NbWTa2Ge8 (space group Pmmm) was studied in PBEsol, where its density equals 10.79 g/cc, its average nearest-neighbor distance equals 2.731 Å, its a-axis length equals 3.345 Å, its unit-cell parameter b equals 6.697 Å, its lattice parameter c equals 8.380 Å and its mean distance between the tantalum site and the 10 closest atoms equals 2.761 Å.